Simulation summary

Calculations on substitutional Cr on the Zn site in Zn3MgSe4 (space group P-43m, No. 215) (chemically ordered alloy) with DFT-r2SCAN yield a nearest-neighbour distance d_NN of Cr (neighbour: Se), charge -1 of 2.56 angstrom and a displacement of Cr from the lattice site in charge state -1 of 0.02 angstrom. Calculations on interstitial Cr in α-GeSe (space group Pnma) with DD-RSH-CAM yield a nearest-neighbour distance d_NN of Cr (neighbour: Se), charge -1 of 2.46 angstrom.